Simulation summary

crystal	symmetry	case	functional	result
zincblende CdTe	F-43m, #216	Te(i), charge 0, atom: Cd with 5 Te at 2.80 to 3.56 Å, 2.9 Å from the defect	r²SCAN	ground-state Bader charge of Cd 0.62 e; defect-induced change in the Bader charge on cadmium 0.02 e
Ti2AlC	P63/mmc	Cd on Ti's site	r²SCAN	Bader charge on Cd -0.06 e; atomic magnetic moment of cadmium 0 μ_B; relaxation volume 4.8 Å^3; shortest Cd-C interatomic distance 2.44 Å; shortest Cd-Al interatomic distance 2.79 Å; shortest Cd-Ti interatomic distance 3.08 Å